First-principles data

- ordered In0.8Ga0.2Sb (No. 44), -1.2% biaxial strain in the (001) plane: DFT (LDA) energy difference ΔE with respect to the unstrained lattice 2.018 meV per atom, average of the two in-plane principal stresses (tension taken as positive) -0.848 GPa
- Mg6SnAl (No. 123): hybrid DFT (HSE06) (remark: doubtful: it includes the strain energy of another functional's geometry) formation energy -0.06 eV/atom
- CdBe7S5Se3 (No. 156), +1.5% biaxial strain in the (0001) plane, other dimensions held: DD-r²SCANH theoretical lowest direct band-gap energy E_dir 3.682 eV
- Ga2Al2PN3 (No. 160): DFT (r2SCAN) V/N 12.8 Å^3/atom
- TiNbRu3Ag (No. 38): DFT (r2SCAN) (remark: without LO-TO splitting) highest Γ-point phonon frequency 267 cm⁻¹
- ordered Mo2.5W0.5Pt (No. 12): DFT-PBEsol DOS within ~0.4 eV of E_F 0.829 states/eV per atom, modulus of rigidity (Hill average) 110.8 GPa, aggregate Young's modulus Y (VRH) 294.2 GPa, highest Gamma-point phonon wavenumber of the calculated cell 232.6 cm⁻¹, mixing enthalpy with respect to P2/m Mo3Pt and P2/m W3Pt -3.553 meV per atom, polycrystalline Poisson's ratio ν (Hill average) 0.327
- HfPtPd2 (No. 123): SCAN theoretical band-gap energy 0.00 eV
- hcp Ag (No. 194), -2% biaxial strain in the (11-20) plane: DFT (r2SCAN) DOS within ~0.2 eV of E_F 0.264 states/eV per atom, average Fermi velocity 14.25 10⁵ m/s, energy difference ΔE with respect to the unstrained lattice 4.705 meV per atom, average of the two in-plane principal stresses (tension taken as positive) -2.270 GPa
- Ba2AgSi (No. 160): PET-OMAD-S (machine-learned potential) lowest optical-branch frequency at the BZ center (negative for an imaginary mode) 55.09 cm⁻¹
- Ba4PBr5 (No. 71): DFT (r2SCAN) effective mass of electrons 0.53 m₀
- TiSi3C4 (No. 156): PET-OMat-S (machine-learned potential) (remark: without LO-TO splitting) highest Γ-point phonon frequency 835 cm⁻¹
- In2Al4P5As (P3m1), on the lattice of In2Al4P5Sb: hybrid DFT (HSE06) theoretical band-gap energy 1.95 eV
- Sn3PtS4Se2Te2 (No. 1): PET-OMat-S+D3(BJ) (machine-learned potential) V/N 23.9 Å^3/atom
- Sr2Ru4SiGe3 (Amm2): DFT (r2SCAN) Si–neighbour distance averaged over the 4 closest atoms 2.344 Å
- SrCaHf2O6 (No. 44): hybrid DFT (HSE06) (remark: doubtful: two programs disagree under PBEsol) formation energy -3.44 eV/atom
- CsK2I3 (No. 164): hybrid DFT (HSE06) theoretical band-gap energy 4.95 eV
- ordered Ta0.5Nb0.5Pd2 (No. 12): revTPSS (remark: doubtful: it includes the strain energy of another functional's geometry) mixing enthalpy with respect to Immm TaPd2 and Immm NbPd2 0.801 meV per atom
- Sc2InGaN4 (No. 10): DFT-PBEsol (remark: without LO-TO splitting) highest Γ-point phonon frequency 648 cm⁻¹
- TiFe2Cr (No. 123): PBEsol+SOC magnetization M 0.49 μB/atom
- HfWGe2Si2 (No. 99): rev-vdW-DF2 DOS within ~0.2 eV of E_F 0.287 states/eV per atom
- Cu3Ge (No. 221): hybrid DFT (HSE06) V/N 12.8 Å^3/atom
- Lu2N (No. 166): HSEsol Debye temperature derived from elastic moduli 272.2 K
- Cs2ZrSe3 (Cmcm): DFT-PBEsol (remark: without LO-TO splitting) highest Γ-point phonon frequency 293 cm⁻¹
- MgCd3SeTe3 (No. 156), -0.75% uniaxial strain along [11-20]: DFT-PBEsol (remark: without LO-TO splitting) highest Γ-point phonon frequency 263 cm⁻¹
- CaMgPO4F (No. 15), +3.38% shear strain between [100] and [010]: DFT-PBEsol energy difference ΔE with respect to the unstrained lattice 1.085 meV per atom, tangential stress 1.334 GPa
- KLu2FeO6 (No. 148): DFT-PBEsol stiffness matrix element C33 152.3 GPa, stiffness matrix element C44 35.74 GPa, largest atomic spin magnetic moment 2.175 Bohr magnetons, polycrystalline Poisson's ratio ν (Hill average) 0.265, polycrystalline P-wave velocity 4.649 km/s, transverse sound velocity v_t of the polycrystalline aggregate 2.629 km/s
- Cd7S2Se3Te2 (No. 160): AM05 (remark: doubtful: it includes the strain energy of another functional's geometry) formation energy -0.49 eV/atom
- Ca2ZnSi (Amm2): PET-MAD-S 1.6 (machine-learned potential) (remark: without LO-TO splitting) highest Γ-point phonon frequency 281 cm⁻¹
- NbAgCu4 (F-43m): SevenNet-0 (machine-learned potential) formation energy 0.07 eV/atom
- As2O2Se (No. 139): N12 formation energy -0.48 eV/atom
- alpha-SnS (No. 62): CAM-B3LYP theoretical band-gap energy 3.89 eV; vs observed: band gap = 1.1 eV
- Na2GeBr2Cl2 (Cmmm), +3% uniaxial strain along [010]: AM05 (remark: without LO-TO splitting) highest Γ-point phonon frequency 202 cm⁻¹